1. Hf1 Ir1 (space group P4/mmm, No. 123): PBEsol+SOC V/N 16.9 Å^3/atom
2. Al1 Au1 Pd2 (space group P4/mmm, No. 123): SG4 elastic stiffness constant C13 164.6 GPa, elastic stiffness constant C33 214.0 GPa, elastic stiffness constant C44 86.56 GPa, Poisson's ratio (Hill) 0.363, longitudinal wave speed cL in a polycrystal 4.539 km/s, polycrystalline transverse sound velocity 2.107 km/s
3. orthorhombic SrCuO2, pressure: 2.5 GPa: PET-MAD-S 1.6 (machine-learned potential) V/N 13.9 Å^3/atom
4. F6 Hf1 Li1 Tl1 (space group P312, No. 149): r²SCAN+rVV10 directionally averaged hole effective mass (harmonic mean) 1.428 m_0
5. Br6 Rb3 Y1 (space group R-3, No. 148): DFT (PBEsol) elastic stiffness constant C33 13.39 GPa, elastic stiffness constant C44 4.27 GPa, Poisson's ratio (Hill) 0.347, longitudinal wave speed cL in a polycrystal 2.258 km/s, polycrystalline transverse sound velocity 1.093 km/s, θD from elastic constants 106.8 K
6. In1 Na1 S2 (space group R-3m, No. 166): DFT (PBEsol) frequency of the lowest Γ-point optical mode (negative values denote imaginary frequencies) 122.0 cm⁻¹, directionally averaged lattice thermal conductivity κL at 300 K 2.709 W/m·K, lattice contribution to the thermal conductivity normal to the c axis at 300 K 3.208 W/m·K, κL,c(300 K) 1.711 W/m·K, average lattice thermal conductivity of the isotopically pure crystal at 300 K 2.712 W/m·K
7. NaRhF6 (space group R-3): DFT (r2SCAN) (remark: doubtful: two programs disagree under PBEsol) frequency of the lowest Γ-point optical mode (negative values denote imaginary frequencies) -856.8 cm⁻¹
8. Mg3 Se4 Sn1 (space group P4/mmm, No. 123), at the lattice parameters of Mg3SnS4: DFT (r2SCAN) (remark: without LO-TO splitting) highest phonon wavenumber at q = 0 (without LO–TO splitting) 327 cm⁻¹
9. WMoPt4 (space group P4/mmm), +2.4% uniaxial strain along [001], other dimensions held: hybrid DFT (HSE06) density of states within about 0.2 eV of the Fermi energy 0.525 states/eV per atom, strain-induced change in total energy 10.69 meV/atom, uniaxial normal stress (compression negative) 9.540 GPa
10. As1 Ga2 In3 Sb4 (space group R3m, No. 160): DFT (PBEsol) frequency of the lowest Γ-point optical mode (negative values denote imaginary frequencies) 26.17 cm⁻¹, directionally averaged lattice thermal conductivity κL at 300 K 8.376 W/m·K, lattice contribution to the thermal conductivity normal to the c axis at 300 K 9.270 W/m·K, average lattice thermal conductivity of the isotopically pure crystal at 300 K 8.429 W/m·K
11. Al1 Rh1 Sr2 (space group R3m, No. 160): rev-vdW-DF2 V/N 32.2 Å^3/atom
12. C1 Ga1 V2 (space group P6_3/mmc, No. 194), +1.2% uniaxial strain parallel to [11-20]: hybrid DFT (HSE06) frequency of the lowest Γ-point optical mode (negative values denote imaginary frequencies) 101.3 cm⁻¹